First-principles data

Compound, Space group, System, Functional, Result, experiment
3R-WS2, R3m, [1-100] axis strained uniaxially by -2.4%, rVV10, calculated lowest direct band-gap energy E_dir 1.892 eV, "unstrained WS2 (3R, R3m): smallest direct gap 2.06 eV (77 K, A exciton transition energy, exciton binding not added)"
AlTi4C2Se, P-6m2, -, r²SCAN, D(E) averaged from about 0.2 eV below to about 0.2 eV above EF 0.245 states/eV per atom, -